Calculated properties

Ag2MgSiTe4 (I-4, tetragonal), temperature: 900, bands: hse06, carriers: holes, doping: 19 by r²SCAN's bands fitted to HSE06's (with spin-orbit coupling) → band gap of the bands used, in HSE06 with spin-orbit coupling 1.55 eV
magnesium metaborate (MgB$_2$O$_4$) (#15) by LDA → formation energy -2.88 eV/atom
AlSiSe$_3$ (#162) by ensemble Monte Carlo (on r²SCAN's valleys corrected by HSE06) → fall of the electrons' velocity between the field of its maximum and twice that field 32 %, maximum drift velocity of electrons 1.46 10⁷ cm/s, field at which electrons reach 90% of their maximum velocity 28 kV/cm, electron mobility along the field by Monte Carlo 670 cm²/(V s), field at the electrons' peak velocity 38 kV/cm, mean energy of electrons at 100 kV/cm 0.364 eV
Na5Pd2Tl5 (C2/m), (11-1) surface by r2SCAN → surface energy 0.19 J/m2
Tl2CdSnTe4 (I-42m) by r²SCAN+rVV10 → lattice thermal conductivity along a at 300 K by the Boltzmann equation in r2SCAN 0.25 W/(m K), lattice thermal conductivity along b at 300 K by the Boltzmann equation in r2SCAN 0.25 W/(m K), lattice thermal conductivity along c at 300 K by the Boltzmann equation in r2SCAN 0.59 W/(m K), free path beyond which half of the heat is carried at 300 K by the Boltzmann equation in r2SCAN 3.8 nm, mean lattice thermal conductivity with one isotope of each element at 300 K by the Boltzmann equation in r2SCAN 0.37 W/(m K), share of the heat-carrying phonons' scattering that is by four-phonon collisions at 300 K by the Boltzmann equation in r2SCAN 29.0 %
intermetallic Sc$_7$In$_3$ (#71) by PBEsol → formation energy -0.37 eV/atom
CuAlSeS (#24) by r2SCAN → lattice thermal conductivity along a at 300 K by the Boltzmann equation in r2SCAN 5.26 W/(m K), lattice thermal conductivity along b at 300 K by the Boltzmann equation in r2SCAN 5.03 W/(m K), lattice thermal conductivity along c at 300 K by the Boltzmann equation in r2SCAN 5.18 W/(m K), free path beyond which half of the heat is carried at 300 K by the Boltzmann equation in r2SCAN 145.2 nm, mean lattice thermal conductivity with one isotope of each element at 300 K by the Boltzmann equation in r2SCAN 5.19 W/(m K), share of the heat-carrying phonons' scattering that is by four-phonon collisions at 300 K by the Boltzmann equation in r2SCAN 12.9 %
Li2CdGeS4 (Pmn21) by r²SCAN+rVV10, averaged at 300 K → mean hole mass 1.54 mₑ